## (001)-oriented orthorhombic Nb6Mo5Pt surface (Immm, no. 71), t_film = 20.3 Å
PET-OMat-S (machine-learned potential) results
surface energy: 2.7 J m-2